First-principles data

Eu6AsO12 (space group R-3, No. 148)
functional: r2SCAN
magnetic moment per atom: 1.84 μB per atom

Rb2(HF)(BF4)F (space group Cm, No. 8)
functional: r2SCAN
average electron effective mass: 0.56 mₑ

barium titanium selenide Ba2TiSe4 (space group I4/mmm, No. 139)
functional: r²SCAN+rVV10
ΔHf: -1.93 eV/atom

C18H8Cl4O2 (space group C2/c, No. 15)
functional: r²SCAN+rVV10
average electron effective mass: 2.80 mₑ

La2Ir4CuGa3 (space group P-4m2)
functional: r2SCAN
avg. Im ε_inter for λ from 800 to 2500 nm: 32

Ag2MnSbSe4 (space group Pmn21)
functional: r²SCAN+rVV10
⟨V_Bader⟩(Ag): 23.5 Å3
⟨V_Bader⟩(Mn): 15.1 Å3
⟨V_Bader⟩(Sb): 26.2 Å3
⟨V_Bader⟩(Se): 31.8 Å3

Y6Ru5Cu intermetallic (space group Cmmm, No. 65)
functional: r2SCAN
color coordinate L*: 74
CIELAB red-green coordinate a*: 2
CIE 1976 b* coordinate: 8
chroma (C*ab): 8

CaY3S4 (space group Pmmm)
functional: r2SCAN
electric field gradient Vzz at Ca: -0.67 ×10²¹ V/m²
asymmetry parameter η of the Ca EFG tensor: 0.16
magnitude of CQ(Ca): 0.664 MHz
position of the highest-frequency peak in the calcium NQR spectrum: 0.142 MHz

hafnium copper silicide Hf2CuSi (space group P2_1/m, No. 11)
functional: r2SCAN
ε′(633 nm): -1.5
imaginary part of the dielectric function at 633 nm: 14

YSb3O9 (space group P21/m)
functional: r2SCAN
occupation n_4d per Y atom: 1.1
occupied Y 4d band centre relative to the VBM: -3.36 eV
occupation n_5s per Sb atom: 0.7
occupied Sb 5s band centre relative to the VBM: -8.46 eV
occupation n_5p per Sb atom: 1.1
occupied Sb 5p band centre relative to the VBM: -4.98 eV

La3Al3Sn2 (space group Cmcm)
functional: r2SCAN
ε′(633 nm): 3.8
imaginary part of the dielectric function at 633 nm: 17

RbPbCrF6 (space group P3)
functional: r²SCAN+U
size of the spin moment per chromium atom with spin-orbit interaction included: 2.38 Bohr magnetons
net spin moment with SOC: 3.00 μB per formula unit

Rb2CuCl4·2H2O (space group P42/mnm)
functional: r2SCAN
mass density: 2.94 g/cc

Mg2In5Bi intermetallic (space group Pbam, No. 55)
functional: r2SCAN
density of states at the Fermi level with spin-orbit coupling: 0.44 per eV per atom

strontium tin sulfide SrSn3S4 (space group Pm, No. 6)
functional: r²SCAN+rVV10
elastic modulus c44: 20.3 GPa
elastic modulus c55: 19.2 GPa
elastic modulus c66: 46.2 GPa
elastic modulus c15: 3.8 GPa
elastic modulus c25: -1.4 GPa
elastic modulus c35: 6.7 GPa

C8H14O4 (space group P21/c)
functional: r²SCAN+rVV10
energy above hull (E_hull): 88 meV/atom
atomisation energy per atom: 4.55 eV/atom
mass density: 1.41 g/cc

strontium nickel rhodium arsenide Sr2Ni3RhAs4 (space group P-4m2, No. 115)
functional: r2SCAN
electric field gradient Vzz at Sr: -0.50 ×10²¹ V/m²
asymmetry parameter η of the Sr EFG tensor: 0.50
magnitude of CQ(Sr): 3.70 MHz
position of the highest-frequency peak in the strontium NQR spectrum: 0.604 MHz
electric field gradient Vzz at Rh: -3.56 ×10²¹ V/m²
asymmetry parameter η of the Rh EFG tensor: 0.00

SrAuTeO6 (space group C2, No. 5)
functional: r2SCAN
occupation n_2p per O atom: 5.0
occupied O 2p band centre relative to the VBM: -3.27 eV

CsSrTaO4 (space group P21/m)
functional: r2SCAN
calculated smallest direct band-gap energy Eg,dir: 4.73 eV
bandgap calculated with spin–orbit coupling (SOC): 4.69 eV

Pd3Pt2Cu3 intermetallic (space group Immm, No. 71)
functional: r2SCAN
ε′(633 nm): -16
imaginary part of the dielectric function at 633 nm: 20

indium iridium vanadium oxide In7IrVO8 (space group F-43m, No. 216)
functional: r2SCAN
rigidity modulus: 49.1 GPa
E-modulus: 131 GPa
Poisson's coefficient ν: 0.33
mass density: 7.38 g/cc
bulk modulus B: 131 GPa
universal elastic anisotropy (AU): 0.71

GaSiTe3 (space group P-31m, No. 162)
functional: r²SCAN+rVV10
electron effective mass mn* (density of states): 0.93 mₑ
effective density of states in the conduction band at 300 K: 2.3e+19 per cm³
E_CB2 − E_CB1: 0.00 eV
effective mass (holes): 0.47 mₑ
mdh*: 0.92 mₑ
valence-band effective DOS at 300 K: 2.2e+19 per cm³

sodium thallium copper chloride NaTlCuCl6 (space group C2, No. 5)
functional: r²SCAN+U+rVV10
ΔHf: -1.08 eV/atom

Nb4Ge2CN (space group P-3m1)
functional: r2SCAN
bulk modulus: 207 GPa

MgSc3Hf2N6 (space group C2/m)
functional: r2SCAN
scandium 3d density of states at the Fermi energy per eV per scandium atom: 0.24
hafnium 5d density of states at the Fermi energy per eV per hafnium atom: 0.26
nitrogen 2p density of states at the Fermi energy per eV per nitrogen atom: 0.041

Fe2Rh intermetallic (space group P-3m1, No. 164)
functional: r2SCAN
magnetic moment per atom: 2.34 μB per atom

Fe6RhPd12 (space group R-3)
functional: r2SCAN
nearest-neighbour Fe–Pd distance: 2.63 Å
nearest-neighbour Rh–Pd distance: 2.75 Å

lanthanum tin phosphide La4SnP2 (space group I-42d, No. 122)
functional: r²SCAN+rVV10
calculated bandgap energy: 0.00 eV

hafnium niobium germanide HfNbGe (space group Pnma, No. 62)
functional: r2SCAN
occupation n_5d per Hf atom: 3.0
normalized first moment of the occupied Hf 5d projected density of states about EF: -1.92 eV
occupation n_4d per Nb atom: 4.3
normalized first moment of the occupied Nb 4d projected density of states about EF: -1.81 eV
occupation n_4s per Ge atom: 1.2
normalized first moment of the occupied Ge 4s projected density of states about EF: -9.16 eV

Rb3CaMn2Br9 (space group P-3m1)
functional: r²SCAN+SOC
MAE per unit volume: -0.0048 MJ/m³
MCA energy: -0.0072 meV per magnetic atom

corundum-type Tl2O3
functional: r2SCAN
interband imaginary permittivity ε″ at 3 eV: 3.1
interband imaginary permittivity ε″ at 5 eV: 5.0

Ca3MgSn12 intermetallic (space group P4/mmm, No. 123)
functional: r2SCAN
intraband plasma frequency: 4.73 eV
root mean square (RMS) electron velocity on the Fermi surface: 8.38 ×10⁵ m/s
ρ0 × λ: 20.6 ×10⁻¹⁶ Ω m²
minimum plasma frequency: 4.70 eV
maximum plasma frequency: 4.79 eV
resistivity × MFP along the best axis: 20.3 ×10⁻¹⁶ Ω m²